First-principles data

Formula, Case, Functional, Remark, "C 1s core-level binding energy (CLBE, from the surface's pre-adsorption vacuum level, aligned to one measured peak) [eV]"
"HfO2 (amorphous, 6.7 surface F per nm²)", "C atom (bonded to 3 H and N; one of 2 alike) of intact adsorbed HNMe2, adsorbate coverage of 0.84 per nm²", HSE06 ΔSCF on r2SCAN+rVV10 geometries, "its lab check passed, but had no case like this; one small patch, and a learned potential made the glass; the surface is metastable, as it has a lower form; a bond of the surface opens", 291.57
OH-terminated amorphous SiO2 (4.1 OH nm⁻²), "C atom (in a molecule with no bond to the surface; bonded to 3 H and C; one of 3 alike) of intact adsorbed tBuOH, adsorbate coverage of 0.69 per nm²", PBEsol ΔSCF on r2SCAN+rVV10 geometries, "its lab check passed, but had no case like this; one small patch, and a learned potential made the glass; the surface is metastable, as it has a lower form", 290.39